{"formula": "cubic P2Si", "xc": "GGA-PBEsol", "lattice constant a [Å]": 5.692, "theoretical density [g/cc]": 3.243, "mean nearest-neighbour distance [Å]": 2.236, "observed": "a = 5.705 Å (pyrite)"}